DFT results

Mg<sub>2</sub>Cd<sub>3</sub>ZnO<sub>6</sub> (No. 12); DFT-PBE (remark: doubtful); hole mass (harmonic mean over directions) 0.881 m_e
Sr<sub>2</sub>F<sub>3</sub>Cl (No. 160); DFT-PBE (remark: doubtful); hole mass (harmonic mean over directions) 2.851 m_e
InScAl<sub>2</sub>O<sub>6</sub> (No. 8); DFT-PBEsol (remark: doubtful: it relaxed to a cell whose proportions differ from the given one's by over 8%); hole mass (harmonic mean over directions) 2.234 m_e
SnGe4STe4 (R3m); DFT-PBE; hole mass (harmonic mean over directions) 0.234 m_e
InTe (No. 194); PBE+D3(BJ) (remark: doubtful: the gap is so narrow that the bands may be inverted); hole mass (harmonic mean over directions) 0.096 m_e; vs expt.: InTe (tetragonal, I4/mcm): hole mass 0.26 m_e
BiTeCl (No. 186); PBE+D3(BJ); hole mass (harmonic mean over directions) 0.704 m_e
Mg<sub>2</sub>AlInP<sub>2</sub>O<sub>10</sub> (No. 4); DFT-r2SCAN (remark: doubtful); hole mass (harmonic mean over directions) 4.853 m_e
AlB<sub>5</sub>O (No. 12); DFT-PBEsol; hole mass (harmonic mean over directions) 0.364 m_e; energy of mixing from B6O and Al6O in the R-3m structure 152.3 meV/atom
ferroelectric LiNbO3 (R3c); DFT-PBEsol; hole mass (harmonic mean over directions) 1.838 m_e
RbNaS<sub>3</sub> (No. 36); DFT-PBEsol; hole mass (harmonic mean over directions) 2.622 m_e; shear modulus (Hill average) 9.58 GPa; Young's modulus (Hill average) 24.40 GPa; highest zone-centre vibration of the computed cell 467.3 cm⁻¹; Poisson's ratio (Hill average) 0.274; longitudinal speed of sound in a polycrystal 3.491 km/s
Na3BSe3 (C2/c); DFT (LDA); hole mass (harmonic mean over directions) 1.267 m_e
ScAl<sub>3</sub>O<sub>6</sub> (No. 146); DFT-PBE (remark: doubtful); hole mass (harmonic mean over directions) 1.084 m_e
BaSrZrTiO<sub>6</sub> (No. 47); rSCAN; hole mass (harmonic mean over directions) 1.280 m_e
K<sub>2</sub>AlInTe<sub>4</sub> (No. 121); DFT-PBEsol; hole mass (harmonic mean over directions) 0.595 m_e; shear modulus (Hill average) 12.28 GPa; Young's modulus (Hill average) 30.57 GPa; highest zone-centre vibration of the computed cell 296.6 cm⁻¹; energy of mixing from KAlTe2 and KInTe2 in the I4/mcm structure 2.678 meV/atom; Poisson's ratio (Hill average) 0.245
LaYTa<sub>2</sub>O<sub>8</sub> (No. 5); DFT (LDA); hole mass (harmonic mean over directions) 1.984 m_e
HfTiCl8 (P-1); PBE+D3(BJ) (remark: doubtful); hole mass (harmonic mean over directions) 1.924 m_e
CuI (No. 156), free-standing 2D crystal, 3 layers thick; DFT (LDA); hole mass (harmonic mean over directions) 0.418 m_e
ScSbSe<sub>2</sub>Te (No. 160); AM05 (remark: doubtful: the gap is so narrow that the bands may be inverted); hole mass (harmonic mean over directions) 0.185 m_e
Na4SeSO8 (F222); WC (remark: doubtful); hole mass (harmonic mean over directions) 6.000 m_e
Na<sub>2</sub>LiN<sub>3</sub>O<sub>6</sub> (No. 44); DFT-PBEsol (remark: doubtful); hole mass (harmonic mean over directions) 4.096 m_e
Ti<sub>4</sub>Pt<sub>4</sub>Sn<sub>3</sub>Pb (No. 215); DFT-PBE; hole mass (harmonic mean over directions) 0.723 m_e
BiSb<sub>3</sub>Se<sub>4</sub>Te<sub>2</sub> (No. 6), free-standing 2D crystal, 2 layers thick; r2SCAN+D3(BJ); hole mass (harmonic mean over directions) 0.948 m_e
Ga3Se2S (Cm), sheet, 2 layers; PBE+D3(BJ) (remark: doubtful); hole mass (harmonic mean over directions) 2.225 m_e
ordered Cd<sub>0.5</sub>Zn<sub>0.5</sub>Te (No. 115); DFT-PBEsol; hole mass (harmonic mean over directions) 0.160 m_e
Li4Zn4As3P (P-43m); DFT-PBE; hole mass (harmonic mean over directions) 0.136 m_e; shear modulus (Hill average) 42.76 GPa; Young's modulus (Hill average) 102.4 GPa; highest zone-centre vibration of the computed cell 366.8 cm⁻¹; energy of mixing from LiZnAs and LiZnP in the F-43m structure 3.722 meV/atom; Poisson's ratio (Hill average) 0.197
SnSiS<sub>2</sub>Se<sub>2</sub> (No. 5); DFT (LDA); hole mass (harmonic mean over directions) 0.621 m_e
ordered Ge<sub>0.7</sub>Si<sub>0.3</sub> (No. 44); DFT-PBE; hole mass (harmonic mean over directions) 0.077 m_e
CdMgZnO<sub>3</sub> (No. 1); mBJ; hole mass (harmonic mean over directions) 1.673 m_e
CdPbI4 (P2/m); MS2 (remark: doubtful); hole mass (harmonic mean over directions) 1.081 m_e
ScInAl2Zn2O8 (Pm); DFT-PBE (remark: doubtful); hole mass (harmonic mean over directions) 1.936 m_e
BN (No. 187), free-standing 2D crystal, layer count 1; DFT (LDA); hole mass (harmonic mean over directions) 0.617 m_e
ZnSiO<sub>3</sub> (No. 12); DFT-r2SCAN (remark: doubtful); hole mass (harmonic mean over directions) 1.248 m_e